| formula | system | functional | remark | result |
|---|---|---|---|---|
| bilayer of WSSe (S-W-Se from the bottom) on MoSSe (Se-Mo-S from the bottom) with its upper layer shifted 5/6 of the cell's long diagonal from AbA AbA stacking | sites lettered from the bottom, anions in capitals, strained to a common lattice, AbA BcB is at 1/3 | r2SCAN+rVV10 | not checked against measurements | total energy relative to the AbA BcB configuration 45.85 meV per unit cell; vdW gap d_vdW (atomic plane to atomic plane) 3.445 Å; electrostatic potential of the top vacuum region relative to the bottom one 9.4 mV |
| parallel bilayer of H-MoTe2 midway between AbA BcB and AbA CaC stacking | at -2% biaxial strain, sites lettered from the bottom, anions in capitals | optB86b-vdW | not checked against measurements; sensitive to the choice of valence shells | total energy relative to the AbA BcB configuration 19.71 meV per unit cell; vdW gap d_vdW (atomic plane to atomic plane) 3.640 Å |